First-principles data

compound & system & method & remark & emission FWHM at 0 K for electron capture in charge state +1 [eV] \\
\hline
baddeleyite-type hafnium oxide & Tc-on-Hf substitution, net spin moment: 2 μB for charge +1, 3 μB for charge 0 & HSE06 hybrid DFT & such values missed their lab check & 0.59 \\